Al$_{3}$VO$_{6}$ in R3; r²SCAN+U; bulk modulus: 246 GPa
K$_{2}$CdSiS$_{4}$ in I$\bar{4}$2m; an optimally tuned hybrid (PBE-based, with a spin-orbit correction); calculated excess of the least direct gap over the band gap, by the optimally tuned hybrid: 0.10 eV
LiAsSe$_{2}$ in Pnma; r²SCAN; density: 4.19 g/cm³; energy above competing phases: 51 meV/atom; cohesive energy: 2.96 eV/atom
AgPdVO$_{4}$ in Fdd2; r²SCAN+U; formation energy: -1.4 eV/atom
LuSBr in P4/nmm; r²SCAN+rVV10; net magnetic moment: 0.0 μB/atom
BaSrSnS4 in Ama2; GGA-PBE; density: 3.79 g/cm³; energy above competing phases: 9 meV/atom; cohesive energy: 4.14 eV/atom
aluminum vanadate in P$\bar{1}$; GGA-PBEsol; formation energy: -2.7 eV/atom
La$_{2}$CuAlO$_{6}$ in R$\bar{3}$; r²SCAN; net magnetic moment: 0.0 μB/atom
cobalt metaborate in I$\bar{4}$, double counting: following, kelvin: 600; PBEsol+DMFT at 600 K, paramagnetic; gap of the paramagnet by DMFT: 5.5 eV; paramagnet's largest lasting local moment along one axis by DMFT: 2.9 μB; largest instantaneous local moment along one axis by DMFT: 2.90 μB
CsCdSb in P$\bar{6}$m2, temperature: 300; Boltzmann equation in PET-MAD, on a structure that the potential relaxed and DFT didn't; mean lattice thermal conductivity at 300 K by the Boltzmann equation in a learned potential: 2.08 W/(m K); lattice thermal conductivity in its best direction at 300 K by the Boltzmann equation in a learned potential: 2.55 W/(m K); lattice thermal conductivity in its worst direction at 300 K by the Boltzmann equation in a learned potential: 1.13 W/(m K); ratio of the best direction's lattice thermal conductivity to the worst's at 300 K by the Boltzmann equation in a learned potential: 2.27; mean lattice thermal conductivity with one isotope of each element at 300 K by the Boltzmann equation in a learned potential: 2.09 W/(m K); mean width of the phonons, as a share of their frequency, at 300 K by the Boltzmann equation in a learned potential: 1.7 %
beta-gallium oxyhydroxide in Pmn2$_{1}$; r²SCAN; density: 5.41 g/cm³; energy above competing phases: 14 meV/atom; cohesive energy: 4.42 eV/atom; vs experiment: GaO(OH) (orthorhombic, Pnma): density = 5.23 g/cm³ (298 K)
beryllium carbonate in I4$_{1}$/acd; DD-r²SCANH; calculated band gap: 10.9 eV